{"formula": "gas-phase dissociative electron attachment e⁻ + SnH2(NHMe2) → SnH(NHMe2) + H⁻", "xc": "B2GP-PLYP-D3(BJ)//ωB97X-D3(BJ)", "remark": "not checked against measurements", "0 K thermochemical threshold energy [eV]": 2.17}
{"formula": "reaction Cu(CF3C(O)CC(CF3)O)(vtms)* → Cu(vtms)* + CF3C(O)CC(CF3)O* on Cu(111)", "case": "vtms: vinyltrimethylsilane, SiC5H12", "xc": "harmonic transition-state theory on rev-vdW-DF2", "remark": "this method missed its lab check on barriers; a lower minimum than the products' lies just after the saddle; no saddle was found on the path", "base-10 logarithm of the per-site reverse rate constant in s⁻¹ at 300 °C and unit coverages": 13.1}
{"formula": "wurtzite AlN with In on 16.7% of the cation sites, with the dopants filling adjacent basal planes in turn", "case": "stress-free, Al40In8N48 cell", "xc": "HSE06", "open-circuit LA velocity along c, v_L^D [km s⁻¹]": 9.69}
{"formula": "non-crystalline In–Ga–Zn oxide with [In]:[Ga]:[Zn] = 1:3:2", "case": "O vacancy (charge +1; the missing O was bonded to 1 In, 1 Ga and 2 Zn; nearest metals Ga at 1.6 Å, Zn at 1.8 Å, In at 2.6 Å, Zn at 2.8 Å and Ga at 3.4 Å)", "xc": "HSE06 on r²SCAN geometries", "remark": "not checked against measurements; a learned potential made the glass; this form is never the stable one in HSE06", "standard deviation σ of the entire In, Ga and H hyperfine pattern in ESR [mT]": 84.0, "standard deviation of the full EPR spectrum due to In, Ga and H hyperfine splittings excluding the largest-contributing nucleus [mT]": 4.3, "effective fraction of the ~170-atom cell over which the spin is delocalised (participation ratio)": 0.032}
{"formula": "substitutional OH at the Se site in a freestanding InSe monolayer", "xc": "HSE06", "remark": "such values missed their lab check", "charge-state transition level (1+/0) referenced to the VBM [eV]": 1.64, "charge-state transition level (1+/0) under the CBM [eV]": 0.63, "position of the +1/0 defect transition level relative to E_vac [eV]": -4.80, "charge-state transition level (0/1-) referenced to the VBM [eV]": 1.95, "charge-state transition level (0/1-) under the CBM [eV]": 0.32, "position of the 0/-1 defect transition level relative to E_vac [eV]": -4.49}
{"formula": "a-SiO2 surface at a coverage of 4.1 OH/nm²", "case": "band of the O-H stretch of OH bonded to Si (one mode per cell) at the reacting site after the step O-H* + SiH3(NiPr2) → O-SiH3* + HNiPr2, in-plane cell area of 1.5 nm²", "xc": "r²SCAN+rVV10", "remark": "not checked against measurements; one small patch, and a learned potential made the glass; the product may have lower forms", "infrared band strength per cell for out-of-plane polarisation [km/mol]": 5.0}
{"formula": "the aqueous reaction H2O2 + SiH(OH)2(SiH3) → H2O + SiH(OH)2(OSiH3)", "case": "undissociated molecules at 1 mol/L in pure water, no explicit solvent", "xc": "DLPNO-CCSD(T)/CBS//B3LYP-D4 plus ωB97M-V/SMD solvation", "remark": "checked against only a few measurements", "change in Gibbs energy on reaction at 25 °C [kJ mol⁻¹]": -559.4}
{"formula": "gas-phase dissociation Ti(OtBu)⁻ → Ti⁻ + OtBu", "xc": "ωB97M-V//ωB97X-D3(BJ)", "remark": "not checked against measurements; unsure, as CCSD(T) disagrees", "0 K dissociation energy [eV]": 4.66}
{"formula": "Cl adsorbed on clean Pt(110), coverage 4.6 nm⁻²", "case": "removal of one surface atom as Pt(g), surface area of 0.87 nm² per cell", "xc": "RPBE//r²SCAN+rVV10", "remark": "not checked against measurements; an upper bound", "ΔE_removal at the most favorable site found, with any ligands drawn from the surface [eV]": 4.77}
{"formula": "Mo(PF)F(ads) → Mo(PF)(ads) + F(ads) on the Mo(110) surface", "xc": "harmonic transition-state theory on r²SCAN+rVV10//rev-vdW-DF2", "remark": "the same calculation in rev-vdW-DF2 missed its lab check on barriers", "log10(k_1/s⁻¹), forward step, T = 200 °C": 6.5, "log10(k_1/s⁻¹), forward step, T = 300 °C": 7.6, "log10(k_1/s⁻¹), forward step, T = 400 °C": 8.4, "base-10 logarithm of the per-site reverse rate constant in s⁻¹ at 300 °C and unit coverages": 9.8}
{"formula": "gas-phase dissociation SiMe(CF3) → Si(CF3) + CH3", "xc": "CCSD(T)//ωB97X-D3(BJ)", "remark": "not checked against measurements", "ΔE_diss(0 K) [eV]": 3.26}
{"formula": "ferroelectric Pca21-phase Hf0.5Zr0.5O2 with uncompensated V_O (1.56% of O sites)", "case": "(111) film, 0% biaxial strain, Hf16Zr16O63 SQS cell, single domain, axis 1 = long axis, axis 3 ∥ P (fluorite reference)", "xc": "PBEsol", "remark": "not checked against measurements", "C11 [GPa]": 376, "C22 [GPa]": 379, "C33 [GPa]": 359, "C23 [GPa]": 124, "C13 [GPa]": 115, "C12 [GPa]": 150}